Simulation summary

We ran HSE06 on B_{i}^× in LaRhNiSnAs (P4/nmm) (supercell of 30 atoms) and found that its average DOS within approximately ±0.4 eV of the Fermi level is 0.406 states/eV per atom.
We ran r2SCAN on a neutral W vacancy in NbWRuCo5 (Pmm2) (32-atom cell) and found that its average DOS within approximately ±0.4 eV of the Fermi level is 1.072 states/eV per atom.
When a neutral In vacancy in Zr5In3 (P63/mcm) (32-atom cell) is calculated with PBEsol, the average DOS within approximately ±0.4 eV of the Fermi level is 1.042 states/eV per atom.
When KAlSe2 (C2/c) is calculated with HSE06, the calculated bandgap energy is 3.74 eV.
When the Cs2MgSnTe4(100) surface (I-42m) (slab thickness = 4.5 Å) is calculated with r2SCAN, the calculated bandgap energy is 1.85 eV.
When Pb3Sn2S5 (C2/m) is calculated with r2SCAN, the average volume per atom is 25.8 Å3/atom.
When Mo_{Mg} in akimotoite (magnesium metasilicate) (on 1 of 8 sublattice sites) is calculated with r2SCAN, the net magnetic moment of the simulation cell (spin only) is 2 μ_B.
When the (100) surface of AlB2P2As (C2) (15.4 Å film) is calculated with r2SCAN, the ionization energy is 5.05 eV.
We ran PBEsol+D3 on the (100) surface of AuAg2 (Immm) (10.0 Å film) (remark: doubtful: it includes the strain energy of another functional's geometry) and found that its γ_surf is 1.73 J/m².
When the beta-cobalt pyroarsenate(110) surface (slab thickness = 14.9 Å) is calculated with PBEsol (remark: doubtful: the cells may differ in a second way, such as a distortion that only some of them made, so their differences needn't come from the stated change), the CBM depth below vacuum is 5.33 eV.
We ran PBEsol on Ca3Cu7Ga2 (C2/m) and found that its average DOS within approximately ±0.4 eV of the Fermi level is 0.468 states/eV per atom.
We ran r2SCAN on a neutral Si-on-Te antisite (site 1 of 2) in Y4SiSbTe2 (P2/m) (32-atom cell) and found that its mean radial shift ⟨Δr⟩ of the defect's first neighbours (negative if inward) is -0.180 Å and its maximum change in position of a host atom is 0.198 Å.